{"formula": "monoclinic Ga6P4SbAs", "sg": "Cm, #8", "case": "at the lattice parameters of In6P4SbAs", "xc": "PET-OMAD-S+D3(BJ) (machine-learned potential)", "remark": "without LO-TO splitting", "highest zone-center phonon frequency [cm⁻¹]": 282}
{"formula": "triclinic Si11GeN16", "sg": "P1, #1", "case": "uniaxially strained by +1% along [001]", "xc": "DFT (PBEsol)", "energy relative to the unstrained cell [meV/atom]": 1.044, "uniaxial stress, positive in tension [GPa]": 3.216}